Calculations on SnCu₂SeTe₂ in No. 36 with PBEsol yield a theoretical Eg of 0.00 eV. With SCAN, we obtain for the Sc-Ru-Ag compound Sc₃RuAg₂ in No. 123 (on the lattice of Sc3RuPt2) a theoretical Eg of 0.00 eV. With r²SCAN, we obtain for ScZnAsSe in No. 160 a theoretical Eg of 1.88 eV. With LDA+U, we obtain for rubidium vanadium iodide (RbVI₃) in No. 194 (remark: not the ground state; doubtful) a hole conductivity effective mass (directional harmonic mean) of 4.968 m₀. Calculations on RbMgInF4 in I4mm with HSE12 yield a theoretical Eg of 4.43 eV. Calculations on the Sc-Au-In compound Sc₄AuIn₃ in No. 123 with HSEsol yield a volume per atom of 20.8 A^3/atom. With PBEsol, we obtain for the Mn-Pd compound Mn₅Pd in No. 123 (remark: doubtful) a ρ of 9.152 g/cc, a mean nearest-neighbour distance of 2.468 Å, a lattice constant a of 2.573 Å, a unit-cell edge length c of 10.44 Å and a ⟨dNN⟩ (Mn site, 12-fold coordination) of 2.519 Å. Calculations on SnHf₃Se₅Te₃ in No. 156 with rVV10 yield an enthalpy of formation of -0.85 eV per atom. With TASK, we obtain for Ga₇NSb₆ in No. 160 an average DOS within approximately ±0.4 eV of the Fermi level of 0.085 states/eV per atom. Calculations on ZrMoGe4 in Cmmm (on the lattice of WMoGe4) with OFR2 yield an average DOS within approximately ±0.2 eV of the Fermi level of 0.356 states/eV per atom. With PET-OMat-S (machine-learned potential), we obtain for Hg₂Ge₂N₃As in No. 5 (remark: without LO-TO splitting) a top zone-centre optical mode of 732 cm-1. Calculations on SbSeCl in No. 36 with BEEF-vdW yield a theoretical Eg of 1.17 eV. With HSE06, we obtain for the Ta-Mo-Co compound TaMoCo₂ in No. 47 an average DOS within approximately ±0.2 eV of the Fermi level of 0.713 states/eV per atom. With HSE06, we obtain for the Ti-V compound Ti₂V in No. 164 a theoretical Eg of 0.00 eV. With r²SCAN, we obtain for vanadium tantalum silicide (V₂TaSi₂) in No. 127 an enthalpy of formation of -0.53 eV per atom. Calculations on the Y-Ru-Al compound Y₂RuAl in No. 123 with HSE06 yield a volume per atom of 21.6 A^3/atom. Calculations on titanium hafnium niobium carbide (TiHf₂NbC₄) in No. 25 (on the lattice of TiTa2NbC4) with PBEsol yield a λe-ph of 0.382 and an electron mean free path λ (300 K) of 9.848 nm. Calculations on Ta4CN in P-3m1 with BEEF-vdW yield a theoretical Eg of 0.00 eV. Calculations on cadmium zinc sulfide (Cd₄ZnS₅) in No. 119 with LDA yield an enthalpy of formation of -0.71 eV per atom. Calculations on Pb₃Sn₃S₂Se₄ in No. 5 with PET-OMAD-S (machine-learned potential) (remark: doubtful: the cell and its end members may not have kept one structure) yield a ΔH_mix relative to Pb₃SSe₂ (Immm) and Sn₃SSe₂ (Immm) of -0.793 meV/atom. Calculations on Mg6SSe2Te3 in Pm (-2.4% biaxial strain in the (100) plane) with r²SCAN yield an elastic strain energy of 7.076 meV/atom and an average of the two in-plane principal stresses (tension taken as positive) of -1.627 GPa. Calculations on Hf6W3PdAu2 in Cmmm with PBEsol yield an enthalpy of formation of -0.31 eV per atom. Calculations on MoW5Pt2 in C2/m with PBEsol yield a volume per atom of 15.5 A^3/atom. With r²SCAN, we obtain for the W-Al compound WAl in No. 227 (remark: doubtful: two programs disagree under PBEsol) a λe-ph of 0.203.